Calculations on ScMn3Pd12 (P4/mmm) with rMS-RPBEl yield an electronic density of states near the Fermi level (within about 0.4 eV) of 0.781 states/eV per atom, a spin polarization ratio near the Fermi energy of -4.19 % and a largest on-site spin moment of 4.043 μB.